{"formula": "GaAl3BP5", "sg": "R3m", "case": "-2% biaxial strain in the (0001) plane", "xc": "PBEsol", "remark": "doubtful", "mean high-frequency relative permittivity": 9.400, "directionally averaged long-wavelength refractive index": 3.066}
{"formula": "ordered Ta0.5Nb0.5As2", "sg": "#8", "case": "under uniaxial strain of +3% in the [001] direction, other dimensions fixed", "xc": "GAM", "strain energy E_s [meV/atom]": 10.25, "applied uniaxial stress (σ > 0 for tension) [GPa]": 6.341}
{"formula": "Be2Cd3S3Se2", "sg": "R3m", "xc": "OFR2", "remark": "doubtful: it includes the strain energy of another functional's geometry", "formation enthalpy [eV per atom]": -0.7}
{"formula": "ordered In0.75Al0.25As", "sg": "#160", "case": "uniaxially strained by +1.6% along [11-20]", "xc": "PBEsol", "cell volume per atom [Å3/atom]": 27}
{"formula": "GaHg2NaTe4", "sg": "#121", "xc": "HSE06", "theoretical smallest valence-to-conduction band gap at the same k-point [eV]": 0.829, "hole effective mass (harmonic mean over directions) [m₀]": 0.204}
{"formula": "NbHf3CN3", "sg": "#38", "xc": "vdW-DF3-opt1", "remark": "doubtful: it includes the strain energy of another functional's geometry", "formation enthalpy [eV per atom]": -1.7}
{"formula": "GaZn2AuLa", "sg": "#107", "xc": "r²SCAN", "cell volume per atom [Å3/atom]": 20}
{"formula": "W2VNb", "sg": "#216", "xc": "r²SCAN", "ρ(300 K) [micro-ohm cm]": 8}